Calculated properties

## YAs/Ge(111) Schottky contact
r2SCAN with HSE06 band edges results
remark: this method failed a lab check: a barrier's change between two nitrides or other such compounds on Si or Ge
n-SBH: 0.0257 eV
p-SBH: 0.627 eV

## Y2Si2O7(110) [C2/m] covered by KMgF3(100) [Pm-3m]
r2SCAN+rVV10 results
work of separation (WoS): 1.14 J m-2
shortest interatomic distance across the interface: 1.98 Å
interface dipole: -0.521 eV

## Fm-3m Li2Te(111) on P-3m1 Sm2O2Se(01-11)
r2SCAN+rVV10 with HSE06 band edges results
remark: 4f levels left out
Ev(Li2Te) - Ev(Sm2O2Se): 0.630 eV
Ec(Li2Te) - Ec(Sm2O2Se): 0.578 eV

## R-3c Al2O3(0001) on R-3m Sb2Te3(0001)
r2SCAN+rVV10 with HSE06 band edges results
Ev(Al2O3) - Ev(Sb2Te3): -2.83 eV
Ec(Al2O3) - Ec(Sb2Te3): 5.15 eV

## monoclinic PbHg4Zn4Sn3O16 [P2]
r²SCAN results
magnetic moment per atom: 0.00 μB/atom

## hexagonal Hf2PtBe3 [P63/mmc]
GGA-PBEsol results
elastic shear modulus: 106 GPa
E-modulus: 259 GPa

## Fm-3m NaI(100) on Pa-3 RuTe2(100)
r2SCAN+rVV10 results
work of separation (WoS): 0.418 J m-2
shortest interatomic distance across the interface: 3.04 Å
interface dipole: -0.917 eV

## junction between β-Al0.25In0.25Ga1.5O3 and β-(Al0.75Ga0.25)2O3, strained to β-Al0.5Ga1.5O3 (−201)
a dielectric-dependent hybrid + SOC results
remark: this method failed a lab check: barrier for holes
Ev(β-Al0.25In0.25Ga1.5O3) - Ev(β-(Al0.75Ga0.25)2O3): 0.541 eV

## WC-type hafnium(III) nitride
r²SCAN results
remark: the crystal is unstable
energy released upon reaction with solid Ni: 1.70 eV per Ni atom

## orthorhombic Mg3Zn2In5N5S5(010) slab [Pmc21]
r²SCAN results
specific surface energy: 0.79 J m-2

## BaSi in contact with amorphous HfO2
r2SCAN with HSE06 band edges results
remark: a learned potential made the glass; doubtful
p-SBH: 4.54 eV

## W(110)/MgWO4(010) stack
r2SCAN+rVV10 results
remark: this method failed a lab check: a work of adhesion's change between two substrates
interfacial cleavage energy: 1.17 J m-2
min(W_sep, 2γ_metal): 1.17 J m-2
Young contact angle θY: 134 deg

## V(110) on Zr-ended SrZrO3(010) (orthorhombic perovskite structure)
r2SCAN+rVV10 results
interfacial distance: 1.40 Å

## CdS(100) [F-43m] deposited on CoAl2O4(100) [Fd-3m], lattice match 2
r2SCAN+rVV10 with HSE06 band edges results
Ev(CdS) - Ev(CoAl2O4): 1.17 eV
Ec(CdS) - Ec(CoAl2O4): -1.81 eV

## CdCl2(0001) [R-3m] covered by Fe(111) [Im-3m]
r2SCAN+rVV10 results
shortest interatomic distance across the interface: 2.43 Å
interface dipole: -0.108 eV

## BAs(111)B [F-43m] covered by Zr3Al3C5(0001) [P63/mmc]
r2SCAN+rVV10 results
remark: this method failed a lab check: work of separation
work of separation (WoS): 2.73 J m-2

## trigonal CsRb2LuNb2O8 [P-3m1]
DD-r2SCANH with spin-orbit coupling results
calculated band gap: 7.74 eV

## NdGaO3(110) [Pnma] deposited on Nb2O5(100) [C2/c]
r2SCAN+rVV10 with HSE06 band edges results
remark: 4f levels left out
Ev(NdGaO3) - Ev(Nb2O5): -0.352 eV
Ec(NdGaO3) - Ec(Nb2O5): 1.22 eV

## film of LaRu2(110) [Fd-3m] on AlGaN2(100) [Pmc21] [wurtzite (11-20)]
r2SCAN+rVV10 with HSE06 band edges results
remark: this method failed a lab check: a barrier's change between two metals on one substrate
n-SBH: 2.09 eV
p-SBH: 2.29 eV

## Sr2Ta2O7(010) [Cmcm] covered by IrO2(100) [P42/mnm]
r2SCAN+rVV10 results
remark: this method failed a lab check: work of separation
work of separation (WoS): 0.754 J m-2

## ZnF2(100) [P42/mnm] deposited on CaTe(100) [Fm-3m], lattice match 2
r2SCAN+rVV10 with HSE06 band edges results
Ev(ZnF2) - Ev(CaTe): -4.02 eV
Ec(ZnF2) - Ec(CaTe): 0.105 eV

## tetragonal YCo2Si2 [I4/mmm], partner: Mg(0001), face: (1 1 0)
r2SCAN+rVV10 results
r2SCAN+rVV10 work of adhesion Wad with Mg(0001): 3.19 J m-2
ratio of work of adhesion to work of cohesion for the interface with Mg(0001) (DFT, r2SCAN+rVV10): 2.25

## junction between In0.5625Al0.125Ga0.3125As and In0.5Al0.5As0.75P0.25, strained to InP (001)
HSE06 + SOC results
Ec(In0.5Al0.5As0.75P0.25) - Ec(In0.5625Al0.125Ga0.3125As): 0.542 eV
Ev(In0.5625Al0.125Ga0.3125As) - Ev(In0.5Al0.5As0.75P0.25): 0.276 eV
calculated band gap Eg of In0.5625Al0.125Ga0.3125As: 0.771 eV
calculated band gap Eg of In0.5Al0.5As0.75P0.25: 1.59 eV

## P-6m2 TaN(10-11) on P63/m Si3N4(10-10)
r2SCAN+rVV10 results
shortest interatomic distance across the interface: 2.35 Å
interface dipole: 0.145 eV